First-principles data

Sc2MnSnC (scandium manganese tin carbide) in P4/mmm by DFT (r2SCAN) -> reflectance at a wavelength of 450 nm 46 %, reflectance at a wavelength of 550 nm 43 %, reflectance at a wavelength of 633 nm 43 %, reflectance at a wavelength of 650 nm 45 %
Mn2GeC in P63/mmc by DFT (r2SCAN) -> reflectance at a wavelength of 450 nm 50 %, reflectance at a wavelength of 550 nm 52 %, reflectance at a wavelength of 633 nm 55 %, reflectance at a wavelength of 650 nm 55 %
intermetallic LaY2Pd9 in P4/mmm by DFT (r2SCAN) -> reflectance at a wavelength of 450 nm 56 %, reflectance at a wavelength of 550 nm 49 %, reflectance at a wavelength of 633 nm 44 %, reflectance at a wavelength of 650 nm 43 %
PtCuAu in Cmcm by DFT (r2SCAN) -> reflectance at a wavelength of 450 nm 56 %, reflectance at a wavelength of 550 nm 65 %, reflectance at a wavelength of 633 nm 65 %, reflectance at a wavelength of 650 nm 65 %